Relaxed structures from a DFT study of these cases:
- a C dangling bond (backed by three Si) with added NH2 near the interface of SiO2 on the polar faces of 4H-SiC
- a C dangling bond (backed by three Si) near the interface of SiO2 on the polar faces of 4H-SiC

They can include metastable forms and reference structures, such as a clean host or a free molecule. Learned potentials proposed many of the starting structures, and made any amorphous part.

A periodic cell (C91H9NO63Si120, charge +1, net moment 1 μB), relaxed in HSE06:
284
Lattice="11.0972 0 0 -0.4268 11.089 0 -0.8096 0.6209 25.9901" pbc="T T T"
C 4.057 4.65 0.504
C 3.154 7.636 0.595
C 7.955 1.075 0.742
C 4.931 1.647 0.655
C 0.973 5.322 0.738
C 6.155 6.882 0.705
C 8.257 9.064 0.708
C 10.839 0.148 0.777
C 1.882 2.399 0.769
C 10.007 3.085 0.802
C 7.031 3.916 0.785
C 9.189 6.104 0.799
C 0.143 8.32 0.817
C 5.293 9.837 0.786
C 2.3 10.573 0.763
Si 3.626 2.913 1.243
Si 2.761 5.861 1.184
Si 5.732 5.148 1.302
Si 4.875 8.104 1.333
Si 7.016 10.359 1.289
Si 1.452 0.684 1.4
Si 6.589 2.199 1.365
Si 0.604 3.59 1.405
Si 8.73 4.34 1.41
Si 7.845 7.35 1.358
Si 1.94 8.838 1.382
Si 9.934 9.558 1.411
Si 4.028 11.064 1.375
Si 9.619 1.399 1.516
Si -0.234 6.54 1.511
C 2.749 5.859 3.127
C 6.589 2.17 3.244
C 3.617 2.914 3.165
C 5.723 5.128 3.197
C 7.873 7.337 3.234
C 4.87 8.087 3.213
C 1.9 8.815 3.243
C 7.027 10.332 3.198
C 4.028 11.051 3.246
C 1.464 0.683 3.269
C 9.597 1.408 3.343
C 0.616 3.625 3.273
C 8.732 4.377 3.272
C -0.224 6.585 3.325
C 9.995 9.538 3.27
Si 2.341 4.138 3.833
Si 4.447 6.356 3.832
Si 6.585 8.589 3.841
Si 6.164 0.448 3.873
Si 3.182 1.196 3.869
Si 0.206 1.91 3.936
Si 8.29 2.65 3.904
Si 5.305 3.404 3.853
Si 10.438 4.845 3.919
Si 7.431 5.612 3.865
Si 1.504 7.081 3.874
Si 9.569 7.823 3.908
Si 3.61 9.324 3.879
Si 0.615 10.046 3.895
Si 8.716 10.772 3.915
C 5.309 3.394 5.745
C 2.341 4.138 5.735
C 7.438 5.61 5.748
C 4.45 6.356 5.728
C 6.586 8.578 5.734
C 6.165 0.43 5.756
C 3.181 1.186 5.762
C 0.198 1.909 5.8
C 8.293 2.645 5.775
C 10.439 4.86 5.782
C 1.493 7.085 5.754
C 9.58 7.821 5.776
C 3.604 9.316 5.762
C 0.619 10.041 5.777
C 8.72 10.768 5.784
Si 1.48 0.681 6.413
Si 9.575 1.409 6.395
Si 6.581 2.15 6.386
Si 3.611 2.905 6.395
Si 0.64 3.639 6.392
Si 8.721 4.373 6.384
Si 5.726 5.123 6.367
Si 2.762 5.854 6.393
Si -0.219 6.591 6.382
Si 7.858 7.34 6.371
Si 4.882 8.078 6.378
Si 1.906 8.81 6.4
Si 10.007 9.545 6.41
Si 7.01 10.29 6.403
Si 4.034 11.04 6.399
C 5.724 5.123 8.243
C -0.213 6.593 8.248
C 7.859 7.344 8.238
C 1.477 0.68 8.293
C 9.574 1.401 8.259
C 6.578 2.137 8.26
C 3.612 2.896 8.286
C 0.644 3.639 8.261
C 8.728 4.368 8.252
C 2.758 5.852 8.281
C 4.885 8.075 8.265
C 1.905 8.808 8.28
C 10.009 9.546 8.284
C 7.011 10.29 8.287
C 4.032 11.031 8.287
Si 6.988 3.868 8.84
Si 9.16 6.126 8.829
Si 7.872 0.928 8.921
Si 4.88 1.662 8.945
Si 1.909 2.411 8.931
Si 10.039 3.116 8.854
Si 4.032 4.618 8.923
Si 1.052 5.356 8.917
Si 6.162 6.841 8.893
Si 3.188 7.576 8.921
Si 0.196 8.311 8.907
Si 8.294 9.056 8.908
Si 5.306 9.794 8.926
Si 2.33 10.533 8.921
Si -0.666 11.277 8.914
C 10.051 3.1 10.709
C 6.981 3.854 10.685
C 9.161 6.128 10.671
C 7.877 0.93 10.825
C 1.907 2.417 10.829
C 4.037 4.616 10.822
C 1.051 5.349 10.819
C 6.164 6.837 10.783
C 3.192 7.575 10.82
C 0.193 8.302 10.79
C 8.294 9.052 10.795
C 5.308 9.791 10.824
C 2.326 10.531 10.802
C -0.67 11.282 10.798
C 4.878 1.657 10.867
Si 8.731 4.361 11.094
Si 1.47 0.682 11.409
Si 5.77 5.099 11.391
Si -0.259 6.567 11.399
Si 7.881 7.305 11.389
Si 1.896 8.806 11.42
Si 10.012 9.549 11.397
Si 7.019 10.286 11.44
Si 9.585 1.432 11.458
Si 6.604 2.171 11.454
Si 3.6 2.908 11.502
Si 0.602 3.628 11.459
Si 2.764 5.85 11.456
Si 4.9 8.066 11.466
Si 4.02 11.004 11.481
C 8.738 4.341 12.815
C 1.475 0.681 13.261
C 5.817 5.084 13.267
C -0.286 6.534 13.294
C 7.901 7.271 13.279
C 1.877 8.799 13.289
C 10.015 9.561 13.261
C 7.021 10.281 13.324
C 9.581 1.455 13.43
C 6.62 2.179 13.381
C 0.562 3.629 13.406
C 2.784 5.862 13.356
C 4.919 8.057 13.402
C 4.018 10.982 13.399
C 3.581 2.925 13.457
Si 10.192 4.795 13.843
Si 7.638 5.439 13.791
Si 9.596 7.816 13.842
Si 8.355 2.884 13.874
Si 4.555 6.3 13.921
Si 1.42 7.074 13.893
Si 0.617 10.048 13.879
Si 8.728 10.775 13.931
Si 6.17 0.428 13.96
Si 3.161 1.151 13.957
Si 0.223 1.876 13.99
Si 5.348 3.417 13.958
Si 2.245 4.198 14.037
Si 6.664 8.527 13.957
Si 3.555 9.216 14.031
C 8.719 4.41 15.131
H 1.259 7.146 15.34
O 4.792 6.161 15.549
O 9.541 7.941 15.471
O 0.67 10.215 15.521
O 6.068 0.422 15.574
O 2.953 1.031 15.585
O 0.427 1.659 15.648
O 5.511 3.628 15.587
O 6.992 8.557 15.586
O 3.327 8.931 15.646
O 8.734 10.507 15.56
O 1.989 4.481 15.651
Si 8.487 8.995 16.122
Si 1.529 0.544 16.208
H 8.702 4.45 16.216
Si 5.181 4.911 16.515
Si 6.225 0.723 17.136
H 10.402 1.748 17.075
Si 2.395 5.128 17.087
O 2.433 6.742 17.084
Si 3.073 8.234 17.102
O 7.454 1.75 17.315
O 3.874 4.567 17.398
O 4.893 1.434 17.73
O 6.264 5.266 17.654
O 8.746 8.921 17.69
O 4.527 8.171 17.792
O 1.222 11.489 17.807
O 10.024 1.526 17.936
O 6.07 10.383 17.86
O 2.077 9.087 18.051
O 1.504 4.573 18.319
Si 8.611 2.127 18.372
O 8.708 3.746 18.515
Si 5.572 9.05 18.635
O 8.936 6.447 18.71
Si 8.381 7.956 18.926
Si 1.473 10.312 18.914
O 6.774 8.053 19.05
Si 4.545 2.193 19.118
O 2.975 2.552 19.222
Si 5.861 5.02 19.244
O 5.455 3.469 19.405
Si 8.678 5.041 19.484
Si 1.882 3.658 19.612
O 0.058 10.013 19.627
H 4.819 5.922 19.723
O 8.184 1.413 19.765
O 4.856 9.541 19.985
O 7.205 5.197 20.133
O 2.496 10.642 20.148
O 0.518 2.976 20.157
O 4.95 1.148 20.274
O 9.058 8.553 20.256
Si 4.045 10.751 20.648
O 9.766 4.815 20.655
Si 10.096 9.661 20.784
O 2.472 4.555 20.86
Si 8.676 1.122 21.263
Si -0.518 3.556 21.267
O 9.244 10.926 21.323
O 9.551 2.41 21.728
O 1.082 6.599 21.657
O -0.19 8.971 22.024
Si 1.681 5.159 22.134
O 7.348 0.908 22.195
O 4.495 10.673 22.208
O 0.422 4.164 22.466
Si 0.277 7.573 22.644
Si 5.6 11.532 23.031
O 10.052 6.795 23.219
O 2.538 5.439 23.48
O 5.21 1.579 23.812
O 1.316 7.844 23.889
O 8.824 4.501 24.122
O 9.752 2.104 24.338
O 4.178 3.72 24.267
O 5.053 6.041 24.308
O 4.008 8.293 24.274
O 6.712 8.273 24.311
O 2.318 10.135 24.317
O 6.121 10.674 24.294
O -0.027 11.314 24.348
O 2.625 1.613 24.39
O 8.675 10.456 24.355
Si 9.614 5.892 24.477
Si 3.681 5.182 24.601
Si 2.495 8.592 24.721
Si 4.092 2.217 24.757
Si 5.342 7.545 24.83
H 9.842 9.171 24.791
Si 7.274 9.729 24.849
Si 10.039 0.624 24.907
Si 1.48 11.359 24.91
Si 8.773 3.168 25.072
H 0.091 8.126 25.054
O -0.082 5.711 25.317
O 7.441 2.168 25.355
O 8.565 6.771 25.37
N -0.635 8.712 25.453
H 0.988 3.029 25.666
H 6.25 4.52 25.681
H 4.461 10.478 25.684

A periodic cell (C91H9NO63Si120), relaxed in HSE06:
284
Lattice="11.0972 0 0 -0.4268 11.089 0 -0.8096 0.6209 25.9901" pbc="T T T"
C 4.053 4.661 0.509
C 3.153 7.657 0.616
C 4.938 1.653 0.67
C 6.157 6.891 0.72
C 8.276 9.068 0.717
C 10.848 0.156 0.774
C 7.954 1.082 0.755
C 1.883 2.414 0.777
C 10.003 3.09 0.808
C 7.024 3.919 0.798
C 0.964 5.337 0.751
C 9.181 6.096 0.818
C 5.299 9.845 0.796
C 2.305 10.589 0.764
C 0.187 8.313 0.867
Si 3.628 2.923 1.244
Si 2.752 5.885 1.183
Si 5.731 5.159 1.305
Si 4.867 8.112 1.336
Si 7.028 10.359 1.288
Si 1.458 0.693 1.395
Si 6.59 2.205 1.379
Si 0.602 3.61 1.404
Si 8.727 4.352 1.409
Si 7.854 7.353 1.36
Si 1.901 8.857 1.39
Si 9.984 9.541 1.396
Si 4.026 11.067 1.375
Si 9.628 1.4 1.512
Si -0.246 6.606 1.49
C 2.752 5.869 3.135
C 3.621 2.922 3.172
C 5.726 5.137 3.206
C 7.88 7.345 3.243
C 4.878 8.096 3.224
C 7.035 10.338 3.203
C 1.47 0.692 3.273
C 9.602 1.413 3.345
C 6.593 2.178 3.258
C 0.618 3.633 3.278
C 8.734 4.384 3.279
C -0.221 6.591 3.328
C 1.924 8.832 3.271
C 10.008 9.546 3.273
C 4.035 11.059 3.254
Si 2.343 4.149 3.83
Si 4.449 6.367 3.833
Si 6.592 8.595 3.841
Si 6.171 0.453 3.873
Si 3.187 1.202 3.867
Si 0.212 1.917 3.933
Si 8.298 2.658 3.903
Si 5.308 3.412 3.856
Si 10.444 4.862 3.914
Si 7.436 5.62 3.865
Si 1.504 7.097 3.869
Si 9.582 7.829 3.905
Si 3.617 9.332 3.888
Si 0.627 10.05 3.896
Si 8.728 10.774 3.909
C 2.346 4.144 5.74
C 4.456 6.363 5.736
C 6.593 8.584 5.741
C 6.172 0.436 5.762
C 3.187 1.192 5.768
C 0.204 1.915 5.804
C 8.299 2.651 5.78
C 5.314 3.401 5.753
C 10.444 4.865 5.786
C 7.444 5.615 5.754
C 1.498 7.091 5.761
C 9.587 7.828 5.782
C 3.616 9.324 5.777
C 0.625 10.049 5.787
C 8.727 10.773 5.787
Si 1.485 0.687 6.412
Si 9.582 1.413 6.393
Si 6.587 2.156 6.384
Si 3.615 2.911 6.394
Si 0.644 3.646 6.389
Si 8.729 4.379 6.382
Si 5.731 5.13 6.367
Si 2.767 5.862 6.391
Si -0.213 6.596 6.38
Si 7.866 7.346 6.369
Si 4.89 8.085 6.38
Si 1.913 8.816 6.399
Si 10.014 9.551 6.408
Si 7.018 10.296 6.402
Si 4.041 11.046 6.4
C 5.73 5.127 8.248
C 7.865 7.348 8.242
C 1.483 0.686 8.299
C 9.581 1.405 8.262
C 6.584 2.141 8.265
C 3.618 2.901 8.29
C 0.65 3.643 8.264
C 8.734 4.372 8.257
C 2.764 5.856 8.286
C -0.208 6.597 8.253
C 4.892 8.078 8.272
C 1.912 8.812 8.286
C 10.015 9.551 8.289
C 7.018 10.295 8.291
C 4.039 11.037 8.294
Si 6.995 3.872 8.841
Si 9.166 6.129 8.829
Si 7.878 0.932 8.92
Si 4.887 1.667 8.945
Si 1.914 2.416 8.93
Si 10.044 3.119 8.854
Si 4.038 4.622 8.923
Si 1.057 5.36 8.916
Si 6.168 6.845 8.894
Si 3.194 7.58 8.921
Si 0.203 8.315 8.906
Si 8.301 9.06 8.907
Si 5.313 9.798 8.927
Si 2.336 10.537 8.921
Si -0.66 11.281 8.913
C 10.057 3.102 10.712
C 6.987 3.857 10.689
C 9.167 6.13 10.675
C 7.882 0.932 10.828
C 1.913 2.42 10.832
C 4.043 4.619 10.826
C 1.057 5.352 10.821
C 6.17 6.839 10.787
C 3.198 7.577 10.823
C 0.198 8.305 10.793
C 8.3 9.054 10.798
C 5.314 9.793 10.828
C 2.332 10.534 10.806
C -0.664 11.284 10.802
C 4.884 1.66 10.871
Si 8.736 4.363 11.094
Si 1.476 0.685 11.409
Si 5.776 5.101 11.391
Si -0.253 6.569 11.398
Si 7.887 7.307 11.388
Si 1.902 8.808 11.419
Si 10.018 9.551 11.397
Si 7.026 10.288 11.441
Si 9.591 1.434 11.458
Si 6.61 2.172 11.454
Si 3.605 2.91 11.502
Si 0.607 3.63 11.458
Si 2.769 5.852 11.455
Si 4.906 8.068 11.466
Si 4.026 11.006 11.481
C 8.743 4.341 12.816
C 1.48 0.682 13.264
C 5.823 5.085 13.269
C -0.28 6.534 13.295
C 7.907 7.271 13.28
C 1.883 8.8 13.291
C 10.021 9.561 13.264
C 7.027 10.281 13.326
C 9.586 1.455 13.435
C 6.625 2.179 13.385
C 0.567 3.63 13.407
C 2.789 5.863 13.358
C 4.924 8.058 13.404
C 4.023 10.983 13.4
C 3.587 2.926 13.46
Si 10.198 4.796 13.844
Si 7.643 5.44 13.791
Si 9.602 7.816 13.842
Si 8.36 2.885 13.876
Si 4.56 6.3 13.922
Si 1.425 7.075 13.893
Si 0.623 10.049 13.879
Si 8.734 10.774 13.934
Si 6.175 0.427 13.96
Si 3.166 1.151 13.959
Si 0.23 1.876 13.992
Si 5.353 3.417 13.959
Si 2.25 4.199 14.037
Si 6.67 8.527 13.957
Si 3.561 9.216 14.033
C 8.725 4.411 15.133
H 1.264 7.147 15.34
O 9.547 7.937 15.471
O 0.675 10.213 15.522
O 6.07 0.411 15.574
O 2.958 1.029 15.588
O 5.515 3.627 15.589
O 4.797 6.16 15.55
O 6.997 8.552 15.586
O 3.333 8.928 15.648
O 8.739 10.5 15.564
O 0.435 1.658 15.65
O 1.991 4.48 15.65
Si 8.491 8.988 16.125
Si 1.535 0.541 16.212
H 8.708 4.451 16.218
Si 5.183 4.91 16.517
Si 6.228 0.708 17.137
H 10.402 1.748 17.069
Si 2.395 5.124 17.088
O 2.436 6.738 17.084
Si 3.08 8.229 17.104
O 7.456 1.736 17.312
O 3.875 4.565 17.396
O 4.895 1.416 17.73
O 6.264 5.262 17.658
O 8.747 8.903 17.692
O 4.534 8.16 17.792
O 1.228 11.48 17.809
O 10.024 1.512 17.924
O 6.077 10.368 17.856
O 2.085 9.083 18.051
O 1.502 4.564 18.313
Si 8.612 2.105 18.374
O 8.701 3.725 18.516
Si 5.577 9.039 18.64
O 8.928 6.424 18.706
Si 8.386 7.937 18.931
Si 1.476 10.302 18.92
Si 4.539 2.177 19.116
O 6.777 8.043 19.055
O 2.97 2.537 19.199
Si 5.859 5.006 19.247
O 5.45 3.455 19.394
Si 8.677 5.02 19.489
Si 1.877 3.641 19.605
O 0.057 10 19.618
H 4.818 5.909 19.728
O 8.187 1.377 19.757
O 4.854 9.535 19.981
O 0.509 2.956 20.133
O 7.202 5.177 20.135
O 2.498 10.63 20.154
O 4.941 1.139 20.276
O 9.073 8.524 20.254
O 9.763 4.788 20.654
Si 4.046 10.74 20.663
Si -0.986 9.631 20.791
O 2.472 4.522 20.853
Si 8.676 1.087 21.262
Si -0.518 3.525 21.262
O 9.244 10.893 21.315
O 1.056 6.544 21.638
O 9.551 2.378 21.709
O -0.157 8.944 22.008
Si 1.675 5.122 22.133
O 7.345 0.885 22.181
O 4.51 10.658 22.212
O 0.425 4.112 22.458
Si 0.312 7.552 22.655
Si 5.609 11.518 23.049
O 10.072 6.792 23.226
O 2.541 5.365 23.473
O 5.214 1.573 23.805
O 1.434 7.791 23.8
O 8.808 4.52 24.132
O 9.688 2.109 24.329
O 4.244 3.732 24.303
O 5.022 6.083 24.299
O 6.71 8.281 24.319
O 4.007 8.359 24.329
O 2.305 10.159 24.289
O 6.149 10.68 24.309
O -0.016 11.462 24.296
O 2.65 1.627 24.406
O 8.695 10.462 24.356
Si 9.608 5.909 24.491
Si 3.685 5.183 24.609
Si 2.457 8.622 24.735
Si 4.112 2.221 24.771
Si 5.327 7.579 24.845
H -1.054 9.133 24.802
Si 10.045 0.639 24.899
Si 7.308 9.725 24.859
Si 1.467 11.371 24.905
Si 8.748 3.186 25.08
H 0.002 7.951 25.185
O -0.083 5.71 25.322
O 7.402 2.202 25.371
O 8.581 6.802 25.376
N -0.304 8.877 25.427
H 0.991 3.04 25.673
H 6.24 4.52 25.695
H 4.461 10.477 25.694
